Computed values

PBE gives Pb3SSeTe [I4mm] (remark: doubtful: it includes the strain energy of another functional's geometry) a ΔEf of -0.46 eV atom⁻¹.
MACE-MPA-0 (machine-learned potential) gives FeCoPt [Imm2] a ΔEf of -0.10 eV atom⁻¹.
PBE+D3(BJ) predicts that Bi4S4Br3Cl [Pm] has a ΔEf of -0.75 eV atom⁻¹.
PBE+D3(BJ) predicts that Cu3Sn [P63/mmc] (remark: doubtful: it includes the strain energy of another functional's geometry) has a ΔEf of -0.02 eV atom⁻¹. Measurements on Cu3Sn (orthorhombic Cu3Ti type, Pmmn) find a formation enthalpy of -32.8 kJ/mol.
PBE predicts that a 2D sheet of In2AlSe3 (remark: doubtful: it includes the strain energy of another functional's geometry) has a ΔEf of -0.59 eV atom⁻¹.
PET-MAD-S 1.6 (machine-learned potential) predicts that In5AsSb4 [I-4m2] has a ΔEf of -0.25 eV atom⁻¹.
SevenNet-l3i5+D3(BJ) (machine-learned potential) gives ScTaS6 [Pm] a ΔEf of -1.13 eV atom⁻¹.
LDA predicts that cubic ScN (remark: doubtful: it includes the strain energy of another functional's geometry) has a ΔEf of -2.33 eV atom⁻¹. Measurements on it find a formation enthalpy of -313.8 kJ/mol (cubic, 298 K).
AM05 predicts that Cd4Se2STe [Pm] has a ΔEf of -0.52 eV atom⁻¹.
MACE-MPA-0+D3(BJ) (machine-learned potential) predicts that a 2D sheet of In2SeS [R3m] (1 layer thick) has a ΔEf of -0.49 eV atom⁻¹.
PBEsol predicts that AuAg9In2 [P4/mmm] has a ΔEf of -0.06 eV atom⁻¹.
PET-OMAD-S (machine-learned potential) gives SrAg4Au [P-6m2] a ΔEf of -0.25 eV atom⁻¹.